Computed values

hybrid DFT (HSE06) run on Zn2SiS4 (#82) finished: ΔHf = -0.84 eV per atom
DFT (PBEsol) run on ZrGeSb (P4/nmm) finished: ΔHf = -0.68 eV per atom
DFT (r2SCAN) run on Cu3Ga (#139) finished: ΔHf = -0.10 eV per atom
DFT (r2SCAN) run on Cu2SiTe2S (#36) finished: ΔHf = -0.19 eV per atom
r²SCAN+rVV10 run on Ca2CdSeS2 (#63) finished: ΔHf = -1.73 eV per atom
r²SCAN+rVV10 run on ordered Ga0.25Al1.75O3 (#148) finished: ΔHf = -3.21 eV per atom
r²SCANh run on cubic LAO (#221) finished: ΔHf = -3.65 eV per atom; vs lab value: La2Al2O6 (R-3c): formation enthalpy -3588 kJ/mol (298 K)
r²SCAN+rVV10 run on Ca3Zr2O7 (#63) finished: ΔHf = -3.53 eV per atom
DFT (r2SCAN) run on Ta6Fe7 (#166) finished: ΔHf = -0.09 eV per atom
hybrid DFT (HSE06) run on alpha-AgGaO2 (R-3m) finished: ΔHf = -1.28 eV per atom
DFT (r2SCAN) run on α-tungsten finished: ΔHf = 0.00 eV per atom
optB86b-vdW run on hexagonal vanadium disilicide finished: ΔHf = -0.47 eV per atom; vs lab value: formation enthalpy -125.52 kJ/mol (298 K)